lithium rhodium fluoride Li4RhF7 in F-43m; DFT-r2SCAN; atomic volume 12.0 Å3/atom